DFT results

| crystal | symmetry | case | theory | remark | vacuum work function [eV] |
|---|---|---|---|---|---|
| Pd2NiAu (1 1 0) surface | P4/mmm | 3.9-Å-thick slab | hybrid DFT (HSE06) | doubtful: the cells may be in different spin or electronic states, so their differences needn't come from the stated change | 5.08 |
| MnNiSn (1 1 0) surface | F-43m | 10.2-Å-thick slab | DFT (LDA) | - | 4.34 |
| NbMoSi (0 0 1) surface | Pnma | 12.0-Å-thick slab | DFT (r2SCAN) | - | 4.49 |
| CoAg2Al2 (11-20) surface | R3m | 5.6-Å-thick slab | DFT (PBEsol) | - | 4.14 |
| Y2CuAl3 (10-10) surface | P6_3/mmc | 9.5-Å-thick slab | DFT (r2SCAN) | - | 3.16 |
| LaIr2Ge2 (1 0 0) surface | P4/nmm | 4.3-Å-thick slab | DFT (LDA) | - | 4.28 |
| Au4In2SnSb | I4/mmm | (100) surface, 11.2 Å film | DFT (PBEsol) | - | 4.32 |
| TiSi2-type RuAl2 (0 0 1) surface | - | 8.8-Å-thick slab | DFT (PBEsol) | - | 4.58 |